Calculated properties

Task: estimate the r2SCAN result for an O atom (bonded to 2 In and 2 Zn; 3.07 Å from the defect) at an O vacancy holding one H (charge -1; as H on metal; the missing O was bonded to 3 In and 1 Zn; nearest metals In at 1.7 Å, In at 2.0 Å, In at 2.3 Å, In at 3.5 Å and In at 3.9 Å) in amorphous InGaZnO_x (In/Ga/Zn molar ratio 10/1/1) (remark: not checked against measurements; a learned potential made the glass; it may ionize in a larger cell; metals trap two of the electrons, and in HSE06 such forms are almost never as stable as charge +1; without the cell's charged background, about 0.2 eV higher per unit of positive charge; with the core hole its sign may differ).
Answer: O 1s BE shift (initial state only) vs. mean O BE of the defect-free film 0.06 eV and defect-induced initial-state shift in the O 1s binding energy of the same atom 0.07 eV

Task: estimate the r2SCAN result for an O atom (bonded to 2 In and 1 Ga; 2.66 Å from the defect) at an O vacancy (charge 0; the missing O was bonded to 2 In and 2 Zn; nearest metals Zn at 1.6 Å, Zn at 1.9 Å, In at 2.1 Å, In at 2.5 Å and Ga at 3.4 Å) in amorphous In-Ga-Zn oxide (In:Ga:Zn = 2:1:1) (remark: not checked against measurements; a learned potential made the glass; with the core hole its sign may differ).
Answer: O 1s BE shift (initial state only) vs. mean O BE of the defect-free film 0.27 eV and defect-induced initial-state shift in the O 1s binding energy of the same atom 0.27 eV

Task: estimate the r2SCAN result for an O atom (bonded to 1 In and 2 Ga; 3.80 Å from the defect) at interstitial H (charge -1; as a hydroxyl; nearest metals Ga at 2.3 Å, In at 2.7 Å, Ga at 2.9 Å, In at 2.9 Å and Ga at 2.9 Å) in amorphous In-Ga-Zn oxide (In:Ga:Zn = 2:2:1) (remark: not checked against measurements; a learned potential made the glass; metals trap two of the electrons, and in HSE06 such forms are almost never as stable as charge +1; without the cell's charged background, about 0.2 eV higher per unit of positive charge; with the core hole its sign may differ).
Answer: O 1s BE shift (initial state only) vs. mean O BE of the defect-free film -0.06 eV and defect-induced initial-state shift in the O 1s binding energy of the same atom 0.08 eV

Q: What does r2SCAN give for an O atom (neighbours Ga at 2.04 Å (which has 5 O), In at 2.08 Å (5 O), In at 2.09 Å (5 O), Zn at 2.26 Å (5 O); 2.48 Å from the defect) at interstitial H (charge -1; as H on metal; nearest metals Zn at 1.6 Å, Ga at 1.8 Å, Ga at 2.7 Å, In at 3.1 Å and Ga at 3.3 Å) in glassy InGaZnO₄ (remark: not checked against measurements; a learned potential made the glass; usually not the lowest form at this charge; without the cell's charged background, about 0.2 eV higher per unit of positive charge; with the core hole its sign may differ)?
A: The O 1s BE shift (initial state only) vs. mean O BE of the defect-free film is -0.14 eV and the defect-induced initial-state shift in the O 1s binding energy of the same atom is -0.95 eV.

Q: What does r2SCAN give for an O atom (bonded to 1 In and 3 Zn; 3.51 Å from the defect) at interstitial H (charge +1; as a hydroxyl; nearest metals Zn at 2.5 Å, Zn at 2.5 Å, Zn at 2.5 Å, In at 2.6 Å and In at 2.7 Å) in amorphous In-Ga-Zn oxide (In:Ga:Zn = 2:1:2) (remark: not checked against measurements; a learned potential made the glass; the structure isn't a minimum in HSE06; without the cell's charged background, about 0.2 eV higher per unit of positive charge; with the core hole its sign may differ)?
A: The O 1s BE shift (initial state only) vs. mean O BE of the defect-free film is -0.31 eV and the defect-induced initial-state shift in the O 1s binding energy of the same atom is -0.18 eV.

Q: What does r2SCAN give for an O atom (bonded to 2 Ga and 2 Zn; to 2 Ga and 1 Zn without the defect; 2.50 Å from the defect) at an O vacancy holding one H (charge -1; as H on metal; the missing O was bonded to 1 Ga and 3 Zn; nearest metals Ga at 1.5 Å, Zn at 1.7 Å, Zn at 1.8 Å, Zn at 2.0 Å and Ga at 3.3 Å) in a-Ga-Zn-O (cation ratio Ga:Zn = 1:1) (remark: not checked against measurements; a learned potential made the glass; metals trap two of the electrons, and in HSE06 such forms are almost never as stable as charge +1; without the cell's charged background, about 0.2 eV higher per unit of positive charge; with the core hole its sign may differ)?
A: The O 1s BE shift (initial state only) vs. mean O BE of the defect-free film is -0.01 eV and the defect-induced initial-state shift in the O 1s binding energy of the same atom is 0.16 eV.

Task: estimate the r2SCAN result for an O atom (neighbours Zn at 1.97 Å (which has 4 O), Zn at 2.03 Å (4 O), In at 2.14 Å (5 O), In at 2.19 Å (5 O)) in amorphous InGaZnO_x (In/Ga/Zn molar ratio 5/1/3) (defect-free, melt-quenched sample 3) (remark: not checked against measurements; a learned potential made the glass).
Answer: O 1s BE shift (initial state only) vs. mean O BE of the defect-free film 0.18 eV

Task: estimate the r2SCAN result for an O atom (bonded to 1 In, 1 Ga and 1 Zn; 3.83 Å from the defect) at interstitial H (charge -1; as a hydroxyl; nearest metals Zn at 2.4 Å, Zn at 2.6 Å, In at 2.7 Å, In at 2.7 Å and Zn at 2.8 Å) in amorphous InGaZnO_x (In/Ga/Zn molar ratio 2/1/3) (remark: not checked against measurements; a learned potential made the glass; it may ionize in a larger cell; metals trap two of the electrons, and in HSE06 such forms are almost never as stable as charge +1; includes a lasting rearrangement of the glass; without the cell's charged background, about 0.2 eV higher per unit of positive charge; with the core hole its sign may differ).
Answer: O 1s BE shift (initial state only) vs. mean O BE of the defect-free film 0.12 eV and defect-induced initial-state shift in the O 1s binding energy of the same atom -0.07 eV

Q: What does r2SCAN give for an O atom (bonded to 1 In, 1 Ga and 1 Zn; 2.87 Å from the defect) at an O vacancy (charge +2; the missing O was bonded to 1 In and 3 Zn; nearest metals Zn at 2.2 Å, In at 2.3 Å, Zn at 2.5 Å, Zn at 2.5 Å and Zn at 3.4 Å) in amorphous In-Ga-Zn oxide (In:Ga:Zn = 3:1:2) (remark: not checked against measurements; a learned potential made the glass; without the cell's charged background, about 0.2 eV higher per unit of positive charge; with the core hole its sign may differ)?
A: The O 1s BE shift (initial state only) vs. mean O BE of the defect-free film is -0.20 eV and the defect-induced initial-state shift in the O 1s binding energy of the same atom is 0.23 eV.

Q: What does r2SCAN give for an O atom (bonded to 2 In and 2 Zn; 3.27 Å from the defect) (the higher in shift of 2 such) at an O vacancy holding one H (charge +1; as H on metal; the missing O was bonded to 3 In and 1 Zn; nearest metals In at 2.0 Å, In at 2.3 Å, In at 2.5 Å, Zn at 2.6 Å and Zn at 2.6 Å) in a-In-Zn-O (cation ratio In:Zn = 1:1) (remark: not checked against measurements; a learned potential made the glass; without the cell's charged background, about 0.2 eV higher per unit of positive charge; with the core hole its sign may differ)?
A: The O 1s BE shift (initial state only) vs. mean O BE of the defect-free film is 0.24 eV and the defect-induced initial-state shift in the O 1s binding energy of the same atom is -0.29 eV.

Task: estimate the r2SCAN result for an O atom (bonded to 2 In and 1 Ga; 1.60 Å from the defect) at interstitial H (charge +1; as a hydroxyl; nearest metals Ga at 2.5 Å, Ga at 2.7 Å, In at 2.7 Å, In at 2.7 Å and Ga at 2.8 Å) in amorphous In-Ga oxide (In:Ga = 1:1) (remark: not checked against measurements; a learned potential made the glass; without the cell's charged background, about 0.2 eV higher per unit of positive charge; with the core hole its sign may differ).
Answer: O 1s BE shift (initial state only) vs. mean O BE of the defect-free film 0.11 eV and defect-induced initial-state shift in the O 1s binding energy of the same atom 0.66 eV

Task: estimate the r2SCAN result for an O atom (bonded to 1 Ga and 2 Zn; 2.76 Å from the defect) at interstitial H (charge -1; as H on metal; nearest metals Ga at 1.6 Å, Zn at 2.1 Å, Ga at 2.6 Å, Zn at 2.7 Å and Ga at 3.1 Å) in amorphous InGaZnO_x (In/Ga/Zn molar ratio 1/1/2) (remark: not checked against measurements; a learned potential made the glass; usually not the lowest form at this charge; without the cell's charged background, about 0.2 eV higher per unit of positive charge; with the core hole its sign may differ).
Answer: O 1s BE shift (initial state only) vs. mean O BE of the defect-free film -0.25 eV and defect-induced initial-state shift in the O 1s binding energy of the same atom 0.04 eV

Q: What does r2SCAN give for an O atom (of a hydroxyl; neighbours Ga at 1.90 Å (which has 4 O), Zn at 2.10 Å (5 O); H at 0.977 Å; 0.98 Å from the defect) at interstitial H (charge -1; as a hydroxyl; nearest metals Ga at 2.3 Å, In at 2.4 Å, In at 2.6 Å, Zn at 2.7 Å and In at 2.7 Å) in amorphous In-Ga-Zn oxide (In:Ga:Zn = 4:1:1) (remark: not checked against measurements; a learned potential made the glass; metals trap two of the electrons, and in HSE06 such forms are almost never as stable as charge +1; without the cell's charged background, about 0.2 eV higher per unit of positive charge; with the core hole its sign may differ)?
A: The O 1s BE shift (initial state only) vs. mean O BE of the defect-free film is 0.62 eV and the defect-induced initial-state shift in the O 1s binding energy of the same atom is 0.64 eV.

Task: estimate the PBEsol on r2SCAN geometries result for the model's only O atom bonded to two Al in the amorphous Al2O3 in a stack of amorphous Al2O3 between Mo(110) electrodes with 6.2 more O per nm² (remark: atoms' shifts narrowly missed their lab check; one small model of the interface; the stack has a lower, rebuilt form; the shift's zero is unsure by a few tenths of an eV).
Answer: initial-state O 1s binding-energy shift (relative to the mean line 3 to 5.5 Å from the metal in the amorphous Al2O3) -1.06 eV

Q: What does r2SCAN give for an O atom (bonded to 3 Ga; 3.34 Å from the defect) at interstitial H (charge +1; as a hydroxyl; nearest metals Zn at 2.4 Å, Ga at 2.4 Å, Ga at 2.5 Å, Ga at 2.5 Å and Zn at 2.6 Å) in amorphous In-Ga-Zn oxide (In:Ga:Zn = 1:3:6) (remark: not checked against measurements; a learned potential made the glass; includes a lasting rearrangement of the glass; without the cell's charged background, about 0.2 eV higher per unit of positive charge; with the core hole its sign may differ)?
A: The O 1s BE shift (initial state only) vs. mean O BE of the defect-free film is 0.33 eV and the defect-induced initial-state shift in the O 1s binding energy of the same atom is 0.56 eV.

Q: What does r2SCAN give for an O atom (bonded to 1 In and 2 Zn; 2.68 Å from the defect) at an O vacancy holding two H (charge +2; as one H on metal and a hydroxyl; the missing O was bonded to 1 In and 3 Zn; nearest metals Zn at 1.9 Å, Zn at 1.9 Å, In at 2.4 Å, Zn at 2.5 Å and Zn at 3.0 Å) in a-In-Zn-O (cation ratio In:Zn = 1:3) (remark: not checked against measurements; a learned potential made the glass; without the cell's charged background, about 0.2 eV higher per unit of positive charge; with the core hole its sign may differ)?
A: The O 1s BE shift (initial state only) vs. mean O BE of the defect-free film is -0.03 eV and the defect-induced initial-state shift in the O 1s binding energy of the same atom is 0.50 eV.

Task: estimate the r2SCAN result for an O atom (neighbours Ga at 1.90 Å (which has 4 O), Zn at 1.94 Å (4 O), Zn at 1.98 Å (3 O), Zn at 2.06 Å (4 O); 3.45 Å from the defect) at an O vacancy (charge 0; the missing O was bonded to 4 Zn; nearest metals Zn at 1.5 Å, Zn at 1.8 Å, Zn at 1.9 Å, Zn at 2.8 Å and Zn at 3.3 Å) in amorphous InGaZnO_x (In/Ga/Zn molar ratio 1/1/4) (remark: not checked against measurements; a learned potential made the glass; with the core hole its sign may differ).
Answer: O 1s BE shift (initial state only) vs. mean O BE of the defect-free film 0.17 eV and defect-induced initial-state shift in the O 1s binding energy of the same atom 0.53 eV

Task: estimate the r2SCAN result for an O atom (bonded to 2 In and 1 Ga; 3.43 Å from the defect) at interstitial H (charge -1; as a hydroxyl; nearest metals In at 2.6 Å, Ga at 2.8 Å, Ga at 2.8 Å, In at 2.9 Å and Ga at 3.0 Å) in a-In-Ga-O (cation ratio In:Ga = 3:1) (remark: not checked against measurements; a learned potential made the glass; it may ionize in a larger cell; metals trap two of the electrons, and in HSE06 such forms are almost never as stable as charge +1; without the cell's charged background, about 0.2 eV higher per unit of positive charge; with the core hole its sign may differ).
Answer: O 1s BE shift (initial state only) vs. mean O BE of the defect-free film -0.10 eV and defect-induced initial-state shift in the O 1s binding energy of the same atom -0.17 eV

Task: estimate the r2SCAN result for an O atom (bonded to 3 In; to 4 In without the defect; 2.76 Å from the defect) at an O vacancy holding one H (charge +1; as H on metal; the missing O was bonded to 4 In; nearest metals In at 1.9 Å, In at 2.2 Å, In at 2.3 Å, In at 2.5 Å and In at 3.7 Å) in amorphous In2O3 (remark: not checked against measurements; a learned potential made the glass; without the cell's charged background, about 0.2 eV higher per unit of positive charge; with the core hole its sign may differ).
Answer: O 1s BE shift (initial state only) vs. mean O BE of the defect-free film 0.07 eV and defect-induced initial-state shift in the O 1s binding energy of the same atom 0.29 eV

Q: What does r2SCAN give for an O atom (of a hydroxyl; neighbours Zn at 1.96 Å (which has 3 O), In at 2.08 Å (6 O); H at 0.970 Å; 0.97 Å from the defect) at an O vacancy holding two H (charge +2; as one H on metal and a hydroxyl; the missing O was bonded to 3 In and 1 Zn; nearest metals In at 2.0 Å, Zn at 2.1 Å, In at 2.3 Å, In at 2.7 Å and Ga at 3.1 Å) in amorphous InGaZnO_x (In/Ga/Zn molar ratio 4/2/3) (remark: not checked against measurements; a learned potential made the glass; without the cell's charged background, about 0.2 eV higher per unit of positive charge; with the core hole its sign may differ)?
A: The O 1s BE shift (initial state only) vs. mean O BE of the defect-free film is 0.50 eV and the defect-induced initial-state shift in the O 1s binding energy of the same atom is 1.45 eV.

Q: What does r2SCAN give for an O atom (neighbours Zn at 1.91 Å (which has 3 O), Zn at 1.97 Å (4 O), Zn at 2.03 Å (4 O), Zn at 2.07 Å (4 O); 2.57 Å from the defect) at an O vacancy holding one H (charge -1; as H on metal; the missing O was bonded to 1 In, 1 Ga and 2 Zn; nearest metals Zn at 2.0 Å, In at 2.1 Å, Zn at 2.3 Å, Ga at 2.4 Å and Zn at 2.9 Å) in amorphous InGaZnO_x (In/Ga/Zn molar ratio 5/1/6) (remark: not checked against measurements; a learned potential made the glass; it may ionize in a larger cell; metals trap two of the electrons, and in HSE06 such forms are almost never as stable as charge +1; without the cell's charged background, about 0.2 eV higher per unit of positive charge; with the core hole its sign may differ)?
A: The O 1s BE shift (initial state only) vs. mean O BE of the defect-free film is 0.52 eV and the defect-induced initial-state shift in the O 1s binding energy of the same atom is 0.69 eV.

Task: estimate the r2SCAN result for an O atom (bonded to 3 Ga; 3.40 Å from the defect) at interstitial H (charge -1; as H on metal; nearest metals Ga at 1.6 Å, In at 2.2 Å, Ga at 3.0 Å, Zn at 3.0 Å and Ga at 3.3 Å) in amorphous In-Ga-Zn oxide (In:Ga:Zn = 2:3:1) (remark: not checked against measurements; a learned potential made the glass; usually not the lowest form at this charge; includes a lasting rearrangement of the glass; without the cell's charged background, about 0.2 eV higher per unit of positive charge; with the core hole its sign may differ).
Answer: O 1s BE shift (initial state only) vs. mean O BE of the defect-free film 0.33 eV and defect-induced initial-state shift in the O 1s binding energy of the same atom 0.01 eV

Q: What does r2SCAN give for an O atom (bonded to 1 In and 2 Ga; 2.93 Å from the defect) at an O vacancy holding one H (charge +1; as H on metal; the missing O was bonded to 1 In, 1 Ga and 1 Zn; nearest metals Zn at 1.8 Å, In at 2.2 Å, Ga at 2.7 Å, Zn at 3.3 Å and Zn at 3.7 Å) in amorphous InGaZnO_x (In/Ga/Zn molar ratio 1/3/2) (remark: not checked against measurements; a learned potential made the glass; without the cell's charged background, about 0.2 eV higher per unit of positive charge; with the core hole its sign may differ)?
A: The O 1s BE shift (initial state only) vs. mean O BE of the defect-free film is 0.14 eV and the defect-induced initial-state shift in the O 1s binding energy of the same atom is 0.14 eV.

Task: estimate the r2SCAN result for an O atom (bonded to 2 In and 1 Zn; 3.78 Å from the defect) at an O vacancy (charge 0; the missing O was bonded to 3 In; nearest metals In at 1.6 Å, In at 2.0 Å, In at 2.3 Å, In at 3.6 Å and In at 3.6 Å) in a-In-Zn-O (cation ratio In:Zn = 2:1) (remark: not checked against measurements; a learned potential made the glass; it may ionize in a larger cell; with the core hole its sign may differ).
Answer: O 1s BE shift (initial state only) vs. mean O BE of the defect-free film -0.17 eV and defect-induced initial-state shift in the O 1s binding energy of the same atom -0.07 eV

Q: What does r2SCAN give for an O atom (bonded to 3 Ga; 3.47 Å from the defect) at an O vacancy (charge 0; the missing O was bonded to 3 Ga; nearest metals Ga at 1.5 Å, Ga at 1.7 Å, Ga at 2.0 Å, Ga at 2.8 Å and Ga at 3.1 Å) in glassy Ga₂O₃ (remark: not checked against measurements; a learned potential made the glass; with the core hole its sign may differ)?
A: The O 1s BE shift (initial state only) vs. mean O BE of the defect-free film is -0.21 eV and the defect-induced initial-state shift in the O 1s binding energy of the same atom is -0.16 eV.

Q: What does r2SCAN give for an O atom (bonded to 3 Ga and 1 Zn; 3.07 Å from the defect) at interstitial H (charge -1; as a hydroxyl; nearest metals Ga at 2.4 Å, Zn at 2.5 Å, Zn at 2.5 Å, Ga at 2.8 Å and In at 3.0 Å) in amorphous In-Ga-Zn oxide (In:Ga:Zn = 1:4:1) (remark: not checked against measurements; a learned potential made the glass; it may ionize in a larger cell; metals trap two of the electrons, and in HSE06 such forms are almost never as stable as charge +1; without the cell's charged background, about 0.2 eV higher per unit of positive charge; with the core hole its sign may differ)?
A: The O 1s BE shift (initial state only) vs. mean O BE of the defect-free film is 0.34 eV and the defect-induced initial-state shift in the O 1s binding energy of the same atom is -0.06 eV.